Calculated properties

crystal, space group, case, method, remark, result
CdHgTe2, "P2_1/c, No. 14", "2D sheet, 1 layer", PET-OMat-S+D3(BJ) (machine-learned potential), -, cleavage energy 0.41 J/m2
K2NiF4-type calcium orthosilicate, -, "Cu substituting for Ca (Cu_Ca), 1 in 10", r2SCAN+D3(BJ)-ATM, -, net spin moment of the cell 1 μB; largest spin moment on one atom 0.585 μB
Zn8CdSe9, "Cm, No. 8", close pair, HSE06, -, calculated widest gap near the Fermi level 2.109 eV; calculated gap between filled and empty levels 2.109 eV; interaction energy of the pair (negative for attraction) 0.068 eV
TiMo3S7Se, "Pm, No. 6", "neutral Mo-site vacancy (V_Mo) (next to 4 S and 2 Se), 24-atom cell", TM, "doubtful: the cell, or its vacuum, may be too small for this result", density of states within about 0.4 eV of the Fermi level 0.473 states/eV per atom
Re2SSeTe2, "P-1, No. 2", "2D sheet, 3 layers", rVV10, doubtful, mean electron effective mass 1.48 m_e
Co4PtNi, Pmm2, "(110) surface, 4.1 Å film", HSE06, -, density of states within about 0.2 eV of the Fermi level 0.310 states/eV per atom; spin polarisation near the Fermi level -10.31 %; largest spin moment on one atom 2.235 μB
Cd5S2Se3, "C2, No. 5", "(100) face, 4.7 Å film", r2SCAN+rVV10, -, surface energy 0.71 J/m2
La2Ag2SiSn, "P3m1, No. 156", "neutral Si-site vacancy (V_Si), 24-atom cell", PBEsol, "doubtful: the cells may differ in a second way, such as a distortion that only some of them made, so their differences needn't come from the stated change", density of states within about 0.4 eV of the Fermi level 0.552 states/eV per atom
Au3Ag3Al2, P-62m, -, PBEsol, -, volume 16.5 Å³/atom
Ti4N4SO, "Cm, No. 8", -, r2SCAN+D3(BJ), -, mean electronic relative permittivity 6.380; long-wavelength refractive index (mean over directions) 2.526
SnC6Si, "I-4, No. 82", -, PET-OMat-S (machine-learned potential), -, bulk modulus 244 GPa
chalcopyrite CuAlSe2, I-42d, "Te substituting for Al, 1 in 8", AM05, doubtful: it includes the strain energy of another functional's geometry, substitution energy 3.36 eV
SrAuAg, "P-6m2, No. 187", "(11-20) face, 9.4 Å film", r²SCAN, -, mean distance to the nearest neighbour 2.907 Å; distance between the film's outermost nuclei 7.304 Å; shortest distance between two atoms 2.707 Å
Mn2PtNi3, "P2/m, No. 10", -, MACE-MPA-0 (machine-learned potential), -, volume 12.8 Å³/atom
Ti3InS6, "R-3, No. 148", "neutral In-site vacancy (V_In), 40-atom cell, from the pure elements", r2SCAN+D3(BJ), doubtful: it relaxed to a cell whose proportions differ from the given one's by over 8%, formation energy 0.48 eV
FeNi2, "P-62m, No. 189", "(10-10) face, 17.6 Å film", r²SCAN, doubtful: it includes the strain energy of another functional's geometry, surface energy 2.24 J/m2
MoMn2B4, "Immm, No. 71", "(100) face, 6.0 Å film", HSE06, -, density of states within about 0.2 eV of the Fermi level 0.302 states/eV per atom; spin polarisation near the Fermi level 12.38 %; largest spin moment on one atom 3.363 μB
Co2Pt, -, "(110) surface slab, about 7 Å thick ({100} on the underlying cubic axes), with Ni for the outermost Co", PBEsol, -, work function 5.19 eV
Cs3Cl2Br, P-3m1, -, PET-OMat-S (machine-learned potential), -, volume 46.4 Å³/atom
In5Ga3P6Sb2, "Fmm2, No. 42", "neutral Cu interstitial (Cu_i), 32-atom cell, from the pure elements", PET-OMat-S+D3(BJ) (machine-learned potential), -, formation energy 1.35 eV
Cd2Sn4Se5S, "Cmmm, No. 65", -, SevenNet-l3i5 (machine-learned potential), doubtful: it includes the strain energy of another functional's geometry, energy of mixing from CdSn2S3 and CdSn2Se3 in the I4/mmm structure 1.291 meV/atom
La2Pd4InAl3, "C222, No. 21", "Fe substituting for Al (Fe_Al) (5-fold site), 1 in 9", SevenNet-0 (machine-learned potential), doubtful, substitution energy 2.45 eV
ScRhCoIn, F-43m, "(110) surface, 11.0 Å film", LDA, -, work function 4.47 eV
BaSrTa2O7, "Immm, No. 71", "F substituting for O (F_O) (site 4 of 5), 1 in 28", MS1, "doubtful: the moment doesn't fit the electron count, so bands are partly filled on this k-mesh", net spin moment of the cell 0.555 μB; largest spin moment on one atom 0.131 μB